Task: estimate the r2SCAN result for LuNi₄B (space group P6/mmm) (remark: not checked against measurements).
Answer: spin-summed Fermi surface area 20.6 Å⁻², mean Fermi velocity vF 4.41 ×10⁵ m/s and Fermi-level DOS per atom 0.372 states/(eV atom)

Task: estimate the r2SCAN+rVV10 result for initially bare Si0.5Ge0.5(100), with buckled dimers (p(2×2)), after adsorbing 6.5 Br per nm² (lateral cell area of 1.23 nm²) (remark: from a provisional projection; one random arrangement of the alloy).
Answer: ⟨ICOHP⟩ of Br–Ge bonds, added Br bound to 1 Ge -5.82 eV and average covalent bond order ICOBI between Br and Ge for newly added Br bonded to 1 Ge 0.92

Task: estimate the LAK + Landauer transport result for Cl at the Σ3 (112) symmetric tilt boundary with a [1-10] tilt axis in fcc copper (substitutional at Cu site, 6.39 solute atoms/nm²) (remark: the same calculation in r2SCAN missed its lab check on pure metals' clean boundaries; the solute changed the boundary's structure; may not be converged).
Answer: change in specific resistance relative to the clean grain boundary 0.959 fΩ m², Sharvin-corrected specific resistance 1.07 fΩ m², mean electron reflectivity 54.6 % and ballistic Landauer conductance per unit area 0.5109 ×10¹⁵ S/m²

Q: What does r2SCAN give for SiGe (F-43m) with Sb on 0.926% of the Ge sites (2.2×10²⁰ cm⁻³) (ordered alloy, periodic array of neutral dopants, at the undoped r2SCAN lattice, no spin-orbit coupling) (remark: not checked against measurements)?
A: The Fermi-surface band velocity as a fraction of the undoped band's, corrected for folding by the dopant superlattice is 0.97, the Bloch spectral weight of the unfolded band at the Fermi level EF is 98 %, the antimony admixture in the band at the Fermi energy is 2.7 % and the replaced-atom character of the undoped band at the Fermi surface is 0.5 %.

Task: estimate the HSE06 on r2SCAN geometries result for heavily chlorine-doped β-Ga₂O₃ (C2/m) with dopants occupying 5.56% of the oxygen sites (3.2×10²¹ atoms/cm³) (periodic array of neutral dopants, site beside 3 Ga (1 of them tetrahedral), at the undoped r2SCAN lattice, no spin-orbit coupling) (remark: not checked against measurements).
Answer: Fermi level position above the CBM (pristine host, same electron density, compensating jellium) 2.039 eV

Q: What does scalar-relativistic MP2 give for a neutral Ar atom interacting with a neutral Rb atom in vacuum (pair energy minus the sum of the isolated-atom energies, lowest state found) (remark: not checked against measurements)?
A: The potential energy of interaction with the atoms 1.5 Å apart is 27.62 eV, the potential energy of interaction with the atoms 1.6 Å apart is 20.32 eV, the potential energy of interaction with the atoms 1.8 Å apart is 10.84 eV, the potential energy of interaction with the atoms 2 Å apart is 5.638 eV, the potential energy of interaction with the atoms 2.2 Å apart is 2.868 eV and the potential energy of interaction with the atoms 2.4 Å apart is 1.438 eV.

Q: What does RPBE + Boltzmann transport give for gamma-TiCu (space group P4/nmm) (remark: the same calculation in r2SCAN missed its lab check)?
A: The phonon-limited electrical resistivity along a at 295 K is 17.2 μΩ·cm, the ρph along the c axis at 295 K is 23.8 μΩ·cm and the ρph,avg at 295 K (average over directions) is 18.9 μΩ·cm.

Q: What does B2GP-PLYP-D3(BJ)//ωB97X-D3(BJ) give for the SnH(SiH₃) + H channel of gas-phase SnH₂(SiH₃) dissociation (remark: not checked against measurements)?
A: The bond dissociation energy at 0 K is 2.05 eV.

Q: What does r2SCAN give for a Ga atom (bonded to 4 O; 3.76 Å from the defect) at an O vacancy (charge 0; the missing O was bonded to 1 In, 1 Ga and 1 Zn; nearest metals Ga at 1.5 Å, Zn at 1.7 Å, In at 2.1 Å, Ga at 2.8 Å and Ga at 3.3 Å) in amorphous InGaZnO₄ with a low mass density of 5.53 g cm⁻³ (remark: such values missed their lab check; a learned potential made the glass)?
A: The ⁷¹Ga quadrupolar coupling constant C_Q is 13.7 MHz and the asymmetry parameter of the nuclear quadrupole interaction is 0.04.

Task: estimate the r2SCAN result for an In atom (neighbours O at 2.03, 2.15, 2.16, 2.31 and 2.36 Å; H at 1.82 Å; nearest metal Zn at 2.98 Å; 1.82 Å from the defect) at interstitial H (charge -1; as H on metal; nearest metals In at 1.8 Å, In at 2.6 Å, In at 2.7 Å, In at 3.0 Å and In at 3.1 Å) in amorphous In-Zn-O with In:Zn = 5:1 (remark: such values missed their lab check, which had only other elements; a learned potential made the glass; usually not the lowest form at this charge).
Answer: ¹¹⁵In quadrupolar coupling constant C_Q 217 MHz and asymmetry parameter of the nuclear quadrupole interaction 0.61

Q: What does HSE06 give for wurtzite Al₀.₇₅Sc₀.₂₅N co-doped with Zn (4.17% of cation sites) and Si (4.17% of cation sites) (zero stress, one Al₃₂Sc₁₂Si₂Zn₂N₄₈ special quasirandom structure (SQS), single-domain) (remark: the same calculation in r2SCAN+rVV10 missed its lab check)?
A: The d33 is 14.4 pm/V, the d31 is -5.3 pm/V, the d15 is -2.7 pm/V and the piezoelectric strain coefficient d33,f of a laterally clamped film, along c is 8.87 pm/V.

Task: estimate the DD-RSH-CAM result for Na on As's site in As2Se3 (space group C2/m) (on the 4i site with 3 Se neighbours at a mean 2.47 Å) (remark: this method missed its lab check).
Answer: (2-/0) defect level above the top of the valence band 0.20 eV and (2-/0) defect level below the bottom of the conduction band 0.74 eV